Computed values

According to optB88-vdW//rev-vdW-DF2, the reaction Ru(tmm)(CO)3(g) + 3 [AlH(CH3)2]2(g) → RuAl6(s) + CH3C(CH2)CH3(g) + 3 CO(g) + 2 H2(g) + 12 CH3(g) (tmm: trimethylenemethane) (remark: this method missed its lab check, putting depositions too far uphill) has an electronic energy of reaction of 22.87 eV, a reaction Gibbs energy at 200 °C with all gaseous species at partial pressures of 1 bar of 12.47 eV, a reaction Gibbs energy at 300 °C with all gaseous species at partial pressures of 1 bar of 10.56 eV and a reaction Gibbs energy at 400 °C with all gaseous species at partial pressures of 1 bar of 8.67 eV.
At the optB88-vdW//rev-vdW-DF2 level, the reaction RuF5(g) + 5/2 H2O(g) → Ru(s) + 5/4 O2(g) + 5 HF(g) (remark: this method missed its lab check, putting depositions too far uphill) shows an electronic energy of reaction of 1.95 eV, a reaction Gibbs energy at 200 °C with all gaseous species at partial pressures of 1 bar of 0.19 eV, a reaction Gibbs energy at 300 °C with all gaseous species at partial pressures of 1 bar of -0.15 eV and a reaction Gibbs energy at 400 °C with all gaseous species at partial pressures of 1 bar of -0.48 eV.
At the RPBE//rev-vdW-DF2 level, the reaction Mo(CH2CHCH2)Cp(CO)2(g) + 8 NH3(g) → Mo(s) + 8 HCN(g) + 2 CO(g) + 13 H2(g) (remark: this method missed its lab check, putting depositions too far uphill) shows an electronic energy of reaction of 17.33 eV, a reaction Gibbs energy at 200 °C with all gaseous species at partial pressures of 1 bar of 5.17 eV, a reaction Gibbs energy at 300 °C with all gaseous species at partial pressures of 1 bar of 3.28 eV and a reaction Gibbs energy at 400 °C with all gaseous species at partial pressures of 1 bar of 1.36 eV.
At the RPBE//rev-vdW-DF2 level, the formation of solid MoSi2 from gaseous Mo(CO)6 and Si2H6 with release of 6 CO(g) and 3 H2(g) (remark: this method missed its lab check, putting depositions too far uphill) shows an electronic energy of reaction of 3.03 eV, a reaction Gibbs energy at 200 °C with all gaseous species at partial pressures of 1 bar of -1.67 eV, a reaction Gibbs energy at 300 °C with all gaseous species at partial pressures of 1 bar of -2.56 eV and a reaction Gibbs energy at 400 °C with all gaseous species at partial pressures of 1 bar of -3.44 eV.
At the r²SCAN+rVV10//rev-vdW-DF2 level, the reaction Ir(acac)(CO)2(g) + 3 H2O(g) → Ir(s) + 7 CO(g) + 13/2 H2(g) (acac: acetylacetonate) (remark: this method missed its lab check, putting depositions too far uphill) shows an electronic energy of reaction of 10.49 eV, a reaction Gibbs energy at 200 °C with all gaseous species at partial pressures of 1 bar of 2.66 eV, a reaction Gibbs energy at 300 °C with all gaseous species at partial pressures of 1 bar of 1.37 eV and a reaction Gibbs energy at 400 °C with all gaseous species at partial pressures of 1 bar of 0.07 eV.
According to r²SCAN+rVV10//rev-vdW-DF2, the reaction Rh(C2H4)2(acac)(g) → Rh(s) + 2 C2H4(g) + 3/2 C2H2(g) + 2 CO(g) + 2 H2(g) (acac: acetylacetonate) (remark: this method missed its lab check, putting depositions too far uphill) has an electronic energy of reaction of 7.59 eV, a reaction Gibbs energy at 200 °C with all gaseous species at partial pressures of 1 bar of 2.17 eV, a reaction Gibbs energy at 300 °C with all gaseous species at partial pressures of 1 bar of 1.20 eV and a reaction Gibbs energy at 400 °C with all gaseous species at partial pressures of 1 bar of 0.24 eV.
According to RPBE//rev-vdW-DF2, the reaction WOF4(g) + 5 SiH2I2(g) → WSi2(s) + 2 SiF2(g) + SiO(g) + 10 HI(g) (remark: this method missed its lab check, putting depositions too far uphill) has an electronic energy of reaction of 6.87 eV, a reaction Gibbs energy at 200 °C with all gaseous species at partial pressures of 1 bar of 2.00 eV, a reaction Gibbs energy at 300 °C with all gaseous species at partial pressures of 1 bar of 1.10 eV and a reaction Gibbs energy at 400 °C with all gaseous species at partial pressures of 1 bar of 0.20 eV.
At the optB88-vdW//rev-vdW-DF2 level, the reaction Ni(acac)2(g) + 2 SiH4(g) → NiSi2(s) + 2 CH3C(O)CHCCH2(g) + 3 H2(g) + 2 H2O(g) (acac: acetylacetonate) (remark: this method missed its lab check, putting depositions too far uphill) shows an electronic energy of reaction of 2.40 eV, a reaction Gibbs energy at 200 °C with all gaseous species at partial pressures of 1 bar of -0.73 eV, a reaction Gibbs energy at 300 °C with all gaseous species at partial pressures of 1 bar of -1.34 eV and a reaction Gibbs energy at 400 °C with all gaseous species at partial pressures of 1 bar of -1.95 eV.
At the RPBE//rev-vdW-DF2 level, the reaction 3/2 [RhCl(PF3)2]2(g) + 11/4 Si2H6(g) → Rh3Si4(s) + 6 PF3(g) + 3/2 SiCl2(g) + 33/4 H2(g) (remark: this method missed its lab check, putting depositions too far uphill) shows an electronic energy of reaction of -2.55 eV, a reaction Gibbs energy at 200 °C with all gaseous species at partial pressures of 1 bar of -10.53 eV, a reaction Gibbs energy at 300 °C with all gaseous species at partial pressures of 1 bar of -12.02 eV and a reaction Gibbs energy at 400 °C with all gaseous species at partial pressures of 1 bar of -13.50 eV.
According to r²SCAN+rVV10//rev-vdW-DF2, the reaction 82/3 CuAl2(s) + [Cu(iPr-amd)]2(g) → 16/3 Al4C3(s) + 88/3 CuAl(s) + 4 AlN(s) + 17 H2(g) (iPr-amd: N,N'-diisopropylacetamidinate) (remark: this method missed its lab check, putting depositions too far uphill) has an electronic energy of reaction of -17.19 eV, a reaction Gibbs energy at 200 °C with all gaseous species at partial pressures of 1 bar of -28.29 eV, a reaction Gibbs energy at 300 °C with all gaseous species at partial pressures of 1 bar of -29.75 eV and a reaction Gibbs energy at 400 °C with all gaseous species at partial pressures of 1 bar of -31.24 eV.
According to rev-vdW-DF2, the reaction 2 CoH(PF3)4(g) + 9 Al(N(CH3)2)3(g) → Co2Al9(s) + 8 PF3(g) + 27 CH3NCH2(g) + 29/2 H2(g) (remark: this method missed its lab check, putting depositions too far uphill) has an electronic energy of reaction of 39.62 eV, a reaction Gibbs energy at 200 °C with all gaseous species at partial pressures of 1 bar of 6.47 eV, a reaction Gibbs energy at 300 °C with all gaseous species at partial pressures of 1 bar of 0.67 eV and a reaction Gibbs energy at 400 °C with all gaseous species at partial pressures of 1 bar of -5.14 eV.